{"compound": "InSn3I8", "space_group": "R-3m", "method": "r2SCAN+rVV10", "electrons per atom (filled shells, I 5p)": 5.2, "band centre from the Fermi level (filled shells, I 5p) [eV]": -2.95}
{"compound": "orthorhombic USiPO", "space_group": "Pmc2₁, no. 26", "method": "r²SCAN", "nearest neighbours (Si–O) [Å]": 1.70, "nearest neighbours (U–O) [Å]": 2.29, "nearest neighbours (Si–P) [Å]": 2.32}
{"compound": "monoclinic C₅H₆LiN₃O₃", "space_group": "P2₁/c, no. 14", "method": "r2SCAN+rVV10", "hole mass (along b) [m_e]": 8.6}
{"compound": "monoclinic AgSb₄", "space_group": "P2₁/c, no. 14", "method": "r2SCAN+rVV10", "states at the Fermi level per eV per atom of its element (Ag 4d)": 0.11, "states at the Fermi level per eV per atom of its element (Sb 5s)": 0.041, "states at the Fermi level per eV per atom of its element (Sb 5p)": 0.32}
{"compound": "rhombohedral Al₆PtGd₂Si₄", "space_group": "R3̄m, no. 166", "method": "r²SCAN", "magnetisation [T]": 0.65, "spin polarisation at Fermi level [%]": 9}
{"compound": "orthorhombic InCa₃As₃", "space_group": "Pnma, no. 62", "method": "r2SCAN+rVV10 shifted to the HSE06 gap", "refractive index at 589 nm (along a)": 3.65, "refractive index at 589 nm (along b)": 3.56, "refractive index at 589 nm (along c)": 3.80}
{"compound": "orthorhombic ScMnBa₂Se₅", "space_group": "Cmc2₁, no. 36", "method": "r2SCAN+rVV10", "log moment slope with log volume": 0.15, "hydrostatic bulk modulus [GPa]": 41.3}
{"compound": "tetragonal Ga₂RhTi₃", "space_group": "P4/mmm, no. 123", "method": "r²SCAN", "net moment [μB per atom]": 0.00}
{"compound": "monoclinic Sc₆SbAs₂S₃", "space_group": "C2/m, no. 12", "method": "r²SCAN", "states at the Fermi level [per eV per atom]": 0.38}
{"compound": "tetragonal SnCu₂La₅", "space_group": "I4/mcm, no. 140", "method": "r²SCAN", "magnetisation [T]": 0.057, "spin polarisation at Fermi level [%]": 3}
{"compound": "monoclinic RbHgI₃·H₂O", "space_group": "Cc, no. 9", "method": "r2SCAN+rVV10", "nearest neighbours (O–H) [Å]": 0.97, "nearest neighbours (Hg–I) [Å]": 2.76, "nearest neighbours (Rb–O) [Å]": 2.87}
{"compound": "monoclinic UCaNa₂Cl₈", "space_group": "P2/m, no. 10", "method": "r2SCAN+U shifted to the HSE06 gap", "refractive index at long wavelengths": 1.67, "electronic permittivity": 2.78, "refractive index at 589 nm": 1.69, "birefringence at long wavelengths": 0.044, "birefringence at 589 nm": 0.049, "Abbe number": 35}
{"compound": "orthorhombic MnGdGe", "space_group": "Pnma, no. 62", "method": "r²SCAN", "quadrupole coupling size (Mn) [MHz]": 14.9, "highest NQR line (Mn) [MHz]": 4.12, "field gradient Vzz (Ge) [×10²¹ V/m²]": 5.62, "field gradient's asymmetry (Ge)": 0.28, "quadrupole coupling size (Ge) [MHz]": 26.6, "highest NQR line (Ge) [MHz]": 4.41}
{"compound": "cubic Bi₁₂Pd₄Sr", "space_group": "Im3̄, no. 204", "method": "r2SCAN+rVV10", "energy of formation [eV per atom]": -0.27}
{"compound": "tetragonal AlRu₂Sc", "space_group": "P4/mmm, no. 123", "method": "r²SCAN", "volume [Å³ per atom]": 14.7}
{"compound": "brannerite Ti₂UO₆", "method": "r2SCAN+U", "mean electron mass [electron masses]": 4.20}